Simulation summary

r2SCAN+U run on F5Li3Mo (Cm, No. 8) finished: theoretical band gap = 3.5 eV
r²SCAN run on LaO9RbSrTi3 (Cm, No. 8) finished: theoretical band gap = 2.1 eV
r2SCAN+rVV10 run on indium(III) chloride (C2/m, No. 12) finished: theoretical band gap = 4.1 eV
HSE06 run on GaInO3 (Pna21, No. 33) finished: theoretical band gap = 3.4 eV [experiment: GaInO3 (β-Ga2O3 type, C2/m): band gap 3.3 eV (approximate)]
HSE06 run on AlCs2F6In (Fm-3m, No. 225) finished: theoretical band gap = 5.4 eV
HSE06 run on Ca2InSbSr2 (P21/m, No. 11) finished: theoretical band gap = 0.1 eV
HSE06 run on CaNH (R3m) finished: theoretical band gap = 3.1 eV
HSE06 run on AsRbTeZn2 (I4mm, No. 107) finished: theoretical band gap = 1.6 eV
HSE06 run on Cs2HfSe3 (Cmcm) finished: theoretical band gap = 2.4 eV
HSE06 run on magnesium thiocyanate (Pm, No. 6) finished: theoretical band gap = 3.0 eV
HSE06 run on lead(II) sulfide (Cmcm, No. 63) finished: theoretical band gap = 1.6 eV [experiment: PbS (cubic, Fm-3m): band gap 0.41 eV (298 K)]
r2SCAN+rVV10 run on K2Na2P2Sr (R-3m, No. 166) finished: theoretical band gap = 1.3 eV
DD-r2SCANH with spin-orbit coupling run on NaNbS3 (Pna21, No. 33) finished: theoretical band gap = 1.3 eV
r²SCAN run on BaBeSi (P63/mmc, No. 194) finished: theoretical band gap = 0.0 eV
r²SCAN run on La2YbSi2Te2 (P-3m1) finished: theoretical band gap = 0.0 eV
HSE06 run on BiCs2Hg2Sb (Imm2, No. 44) finished: theoretical band gap = 0.0 eV